At the PBEsol+SOC level, full-Heusler ZrCo2Ga (space group Fm-3m) (+1% biaxial strain in the (001) plane) shows a net spin moment of 0.25 μB/atom. At the vdW-DF2 level, AgNpCsS3 (space group Cmcm, no. 63) shows a net spin moment of 0.50 μB/atom. At the PBEsol level, Al3Cu6Eu2Ba (space group C2/m, no. 12) (ε_biax = +1.2% in the (010) plane) shows a net spin moment of 1.17 μB/atom. At the HSE06 level, CrRbS2 (space group C2/c, no. 15) (in the RbCrSe2 lattice) (remark: doubtful: it relaxed to a cell whose proportions differ from the given one's by over 8%) shows a net spin moment of 0.00 μB/atom. At the PBEsol level, LiRu2Mn (space group R-3m, no. 166) (pressurized to 9 GPa) shows a net spin moment of 0.00 μB/atom. According to PBEsol+SOC, AuUCsTe3 (space group Cmcm, no. 63) has a net spin moment of 0.28 μB/atom. According to PBEsol, Ti5Co6Ta (space group Cmmm, no. 65) (pressurized to 20 GPa) has a net spin moment of 0.00 μB/atom. At the vdW-DF2 level, Pd3Co (space group P6_3/mmc, no. 194) shows a net spin moment of 0.76 μB/atom. Measurements on Pd3Co (phase not stated) find a saturation moment per atom of 0.85 μB (extrapolated to 0 K and infinite field, magnetic induction). At the PBEsol level, CuUKS3 (space group Cmcm, no. 63) (+1.5% uniaxial deformation along [001], cell otherwise fixed) shows a net spin moment of 0.33 μB/atom. At the HSE06 level, C12H36Cl12O6S6Tc3 (space group P-1, no. 2) shows a net spin moment of 0.12 μB/atom. At the PBEsol level, Pt4Fe2MoCu (space group P4/mmm, no. 123) (ε_biax = -0.75% in the (001) plane) shows a net spin moment of 0.83 μB/atom. According to LDA+U, SnPr3 (space group Pm-3m, no. 221) has a net spin moment of 2.29 μB/atom.